Calculated properties

With DFT-PBEsol, we obtain for the Cr<sub>i</sub> defect in zinc-blende gallium arsenide (space group F-43m) (net charge: +1, number of unpaired electrons: 5) a Cr self-force constant (same in all directions) of 4.1 eV/Å².

With DFT (r2SCAN), we obtain for the Cr<sub>i</sub> defect in β-silicon carbide (net charge: +1, number of unpaired electrons: 5) a Cr self-force constant (same in all directions) of 25.2 eV/Å².